DFT results

1. Ge(OH)4 + C6H6O3 = Ge(C6H5O3)(OH)3(H2O) (aqueous), ligand, in any protonation state: maltolate: ωB97M-V/C-PCM//B3LYP-D4 with no outer waters (remark: not checked against measurements, and ωB97M-V/SMD's mean absolute error on binding constants is 9.3 log units) log K value for the reaction at 25 °C -0.8